Computed values

Calculations on a P substitutional on As (PAs) in SrMn2As2 (P-3m1) (1 in 12) with r2SCAN (remark: not the ground state; doubtful: it includes the strain energy of another functional's geometry) yield a substitution energy E_sub of -0.10 eV.
Calculations on a Sn substitutional on As (SnAs) in Th4AsP3 (Im-3m) (1 in 4) with r2SCAN yield a substitution energy E_sub of 2.53 eV.
Calculations on a Ge substitutional on Ga (GeGa) (site 2 of 3) in GaAlAs2 (P3m1) (1 in 9) with PET-OMat-S (machine-learned potential) yield a substitution energy E_sub of 1.06 eV.
With PW91, we obtain for an I substitutional on Br (IBr) in LiH2OBr (Cmcm) (1 in 8) (remark: doubtful: it includes the strain energy of another functional's geometry) a substitution energy E_sub of 0.68 eV.